Calculated properties

Within r2SCAN0, CH7N7O4 [Pc] (+1.2% biaxial strain in the (001) plane) is found to have a calculated smallest direct gap of 4.834 eV.